Simulation summary

With GGA-PBEsol, we obtain for perovskite SrTiO3 with 2 Er for Ti and 1 O vacancy in 8 formula units (lowest arrangement found, stress-free, space group P1, pseudocubic axes a ≤ b ≤ c) (remark: the same calculation in PBEsol on the r2SCAN+rVV10 structure missed its lab check) an optical dielectric constant ε_opt (E ∥ a) of 5.05, an ε∞ along b of 4.93 and an ε^∞_cc of 4.78.

With DFT-LDA, we obtain for rutile-phase TiO2 containing 2 Mg and 4 Sb in place of Ti atoms per 12 formula units (lowest arrangement found, stress-free, space group Pmmn, the ideal rutile cell's axes a ≤ b) (remark: the same calculation in PBEsol on the r2SCAN+rVV10 structure missed its lab check) an optical dielectric constant ε_opt (E ∥ a) of 5.22, an ε∞ along b of 5.22 and an ε^∞_cc of 5.72.

With DFT-LDA, we obtain for SrZrO3 (perovskite, 8 f.u. cell, 1 In in place of Zr, 1 F in place of O) (lowest arrangement found, stress-free, space group P1, pseudocubic axes a ≤ b ≤ c) (remark: the same calculation in PBEsol on the r2SCAN+rVV10 structure missed its lab check) an optical dielectric constant ε_opt (E ∥ a) of 4.54, an ε∞ along b of 4.55 and an ε^∞_cc of 4.43.

With DFT-LDA, we obtain for rutile TiO2 with 1 Lu for Ti and 1 F for O in 16 formula units (lowest arrangement found, stress-free, space group Cm, the ideal rutile cell's axes a ≤ b) (remark: the same calculation in PBEsol on the r2SCAN+rVV10 structure missed its lab check; the rutile cell can't hold a distortion that may lower it) an optical dielectric constant ε_opt (E ∥ a) of 6.93, an ε∞ along b of 6.93 and an ε^∞_cc of 8.23.

Calculations on a (001) superlattice composed of the perovskites BaTiO3 and CaTiO3 (1 and 1 cation planes in turn, stress-free, space group Pmm2, pseudocubic axes a ≤ b) with GGA-PBEsol (remark: the same calculation in PBEsol on the r2SCAN+rVV10 structure missed its lab check; its symmetry isn't settled) yield an optical dielectric constant ε_opt (E ∥ a) of 6.03, an ε∞ along b of 5.33 and an ε^∞_cc of 6.01.

Calculations on perovskite PbTiO3 with 4 Zr for Ti in 8 formula units (one quasi-random cell, stress-free, space group Cc, pseudocubic axes a ≤ b ≤ c) with PBEsol on r2SCAN+rVV10 geometries (remark: this method missed its lab check) yield an optical dielectric constant ε_opt (E ∥ a) of 6.81, an ε∞ along b of 6.68 and an ε^∞_cc of 6.68.

With PBEsol on r2SCAN+rVV10 geometries, we obtain for SrHfO3 (perovskite, 8 f.u. cell, 1 Na in place of Sr, 1 F in place of O) (lowest arrangement found, stress-free, space group Pm, pseudocubic axes a ≤ b ≤ c) (remark: this method missed its lab check) an optical dielectric constant ε_opt (E ∥ a) of 4.36, an ε∞ along b of 4.23 and an ε^∞_cc of 4.35.

With PBEsol on r2SCAN+rVV10 geometries, we obtain for GdScO3 crystallized in a perovskite lattice ((110) film at 0% biaxial strain, space group P-1, pseudocubic axes a ≤ b) (remark: this method missed its lab check) an optical dielectric constant ε_opt (E ∥ a) of 4.93, an ε∞ along b of 4.67 and an ε^∞_cc of 4.94.

Calculations on Pb-doped CaTiO3 perovskite (1 Pb replacing Ca per 8 f.u.) (stress-free, space group Pm, pseudocubic axes a ≤ b ≤ c) with PBEsol on r2SCAN+rVV10 geometries (remark: this method missed its lab check) yield an optical dielectric constant ε_opt (E ∥ a) of 6.53, an ε∞ along b of 6.46 and an ε^∞_cc of 6.42.

With DFT-LDA, we obtain for TiO2 (rutile, 16 f.u.) with B-for-Ti substitution (×3) and interstitial B (×1) (lowest arrangement found, stress-free, space group P1, the ideal rutile cell's axes a ≤ b) (remark: the same calculation in PBEsol on the r2SCAN+rVV10 structure missed its lab check; the rutile cell can't hold a distortion that may lower it) an optical dielectric constant ε_opt (E ∥ a) of 6.20, an ε∞ along b of 6.31 and an ε^∞_cc of 6.86.

With DFT-LDA, we obtain for perovskite CaTiO3 with 1 Sr for Ca and 1 Hf for Ti in 8 formula units (one quasi-random cell, stress-free, space group P1, pseudocubic axes a ≤ b ≤ c) (remark: the same calculation in PBEsol on the r2SCAN+rVV10 structure missed its lab check) an optical dielectric constant ε_opt (E ∥ a) of 6.01, an ε∞ along b of 5.98 and an ε^∞_cc of 5.97.

Calculations on the layered Ruddlesden-Popper perovskite Ba4Zr3O10 ((001) film at +2% biaxial strain, space group Cmce, the ideal Ruddlesden-Popper cell's axes a ≤ b) with PBEsol on r2SCAN+rVV10 geometries (remark: this method missed its lab check) yield an optical dielectric constant ε_opt (E ∥ a) of 4.71, an ε∞ along b of 4.71 and an ε^∞_cc of 4.79.

Calculations on BaZrO3 (perovskite, 8 f.u. cell, 1 Ta in place of Zr, 1 N in place of O) (lowest arrangement found, stress-free, space group P4, pseudocubic axes a ≤ b ≤ c) with GGA-PBEsol (remark: the same calculation in PBEsol on the r2SCAN+rVV10 structure missed its lab check) yield an optical dielectric constant ε_opt (E ∥ a) of 5.07, an ε∞ along b of 5.07 and an ε^∞_cc of 5.28.